galena (lead sulphide), Ge-on-S substitution; HSE06 hybrid DFT; distance from the Ge atom to its nearest neighbour, S (charge +2): 2.31 Å; displacement of the Ge atom from the lattice site (charge +2): 0.83 Å; distance from the Ge atom to its nearest neighbour, Pb (charge -1): 2.89 Å; displacement of the Ge atom from the lattice site (charge -1): 0.00 Å